{"compound": "PdCu6Ge", "space_group": "P-6m2, hexagonal", "method": "r²SCAN-L", "remark": "doubtful: it includes the strain energy of another functional's geometry", "ΔHf [eV atom⁻¹]": -0.03}
{"compound": "NaIBr2", "space_group": "P63/mmc, hexagonal", "method": "PBEsol", "ΔHf [eV atom⁻¹]": -0.98}
{"compound": "Mg4TaNbN6", "space_group": "C2, monoclinic", "method": "PBEsol", "ΔHf [eV atom⁻¹]": -1.16}
{"compound": "KMgPCl6", "space_group": "P312, trigonal", "method": "r2SCAN", "ΔHf [eV atom⁻¹]": -1.47}